DFT results

r²SCAN+D3(BJ) gives ZrVBr6 (space group P-31m) a cell volume per atom of 30.2 Å^3/atom.

r²SCAN gives TaVC2 (space group Pmmn) (remark: without LO-TO splitting) a highest optical phonon frequency at Γ of 681 1/cm.

SevenNet-0 (machine-learned potential) predicts that Hf2OSe (space group P63/mmc) (remark: doubtful: it relaxed to a cell whose proportions differ from the given one's by over 8%; without LO-TO splitting) has a highest optical phonon frequency at Γ of 386 1/cm.

optB88-vdW predicts that Sr4GeSeI2 (space group P2/m) has a lowest q = 0 optical phonon frequency ν_opt (minus sign if imaginary) of 47.45 1/cm.

GGA-PBEsol gives γ-TiCu (space group P4/nmm) a lowest q = 0 optical phonon frequency ν_opt (minus sign if imaginary) of 183.5 1/cm.

rev-vdW-DF2 gives elemental nitrogen (space group P63/mmc) (at 1 GPa) a cell volume per atom of 18.1 Å^3/atom.

PET-MAD-S 1.6 (machine-learned potential) gives Cs4H3Br (space group Pmmm) a bulk elastic modulus of 10 GPa.

r²SCAN+D3(BJ) gives GeSbSe3 (space group R-3) (+1% uniaxial strain along [1-100]) a theoretical band gap of 0.33 eV.